- Hf2SnSTe4Se (P1): rev-vdW-DF2 (remark: doubtful: it includes the strain energy of another functional's geometry) energy of mixing from Hf2SnSSe5 and Hf2SnSTe5 in the Cm structure 9.424 meV/atom